Simulation summary

According to DFT (r2SCAN), GaSb (F-43m) with S on 3.12% of the Sb sites (5.5×10²⁰ cm⁻³) (periodic array of neutral dopants, at the undoped r2SCAN+rVV10 lattice, site symmetry -43m) (remark: not checked against measurements) has a mean nearest-neighbour distance of sulfur of 2.523 Å, a displacement of the S atom from its ideal lattice site of 0.00 Å and a ⟨dNN⟩ of the replaced atom in the pure host of 2.643 Å.